r²SCAN gives the (010) surface plane of monoclinic ZrCu (Cm, no. 8) a surface formation energy of 1.9 J/m^2.
HSE gives CaYScO4 (Pnma) an E_f of -3.5 eV per atom.
r²SCAN gives triclinic Y8Al7VO24 (P-1, no. 2) a shear modulus of 112 GPa and an E-modulus of 286 GPa.
r²SCAN gives CdZnSe2 (P-4m2) a bulk modulus B_0 of 58 GPa.
HSE gives trigonal CdSb2O6 (P-31m, no. 162) a computed minimum vertical gap between the valence and conduction bands of 3.97 eV, a density of 6.47 g/cm^3 and an energy above the lowest-energy combination of other phases of -66 meV/atom.
r²SCAN predicts that cubic AgSe2 (Pa-3, no. 205) has a volume of 23 Å3/atom.
HSE gives BiGeTe3 (P-31m) a HSE06 band gap of the free-standing monolayer of 1.63 eV.
r2SCAN+rVV10 predicts that orthorhombic Mg3Pt5 (Cmmm, no. 65) has a volume of 15 Å3/atom.